First-principles data

Calculations on the Hf(Al)–Si(Al) center in wurtzite aluminum nitride (charge -1, spin 1/2, about Cs symmetry, nucleus: N with 3 Al at 1.86 to 1.89 Å and 1 Hf at 2.11 Å, 2.11 Å from the atom with the most spin, mean of 2 alike) with r2SCAN on HSE06 geometries (remark: in a test radical the isotropic part was over 25% off the all-electron value) yield an a_iso(¹⁴N) of 3.92 MHz and an axial part b of the ¹⁴N hyperfine interaction (A∥ = a_iso + 2b) of 1.43 MHz.
With DD-PBE0 on HSE06 geometries, we obtain for the B(Ga)–F(N) center in wurtzite gallium(III) nitride (charge +1, spin 1/2, about C1 symmetry, nucleus: N with 4 Ga at 1.93 to 1.96 Å, 1.96 Å from the atom with the most spin) (remark: this charge is never the stable one) an a_iso(¹⁴N) of 39.3 MHz, an axial part b of the ¹⁴N hyperfine interaction (A∥ = a_iso + 2b) of 3.13 MHz, a ¹⁴N quadrupole coupling constant e²qQ/h of 0.42 MHz and a Voronoi atomic spin population ρ of 0.074 electrons.